Task: estimate the LDA result for TiPt7Si5Ge3 [Pm] (+0.75% uniaxial strain along [100]).
Answer: density of states within about 0.4 eV of the Fermi level 0.401 states/eV per atom, energy relative to the unstrained cell 0.399 meV/atom and uniaxial stress, positive in tension 1.011 GPa

Task: estimate the PBE+D3(BJ) result for trigonal W3SnS3Se5 [P3m1].
Answer: density of states within about 0.4 eV of the Fermi level 0.159 states/eV per atom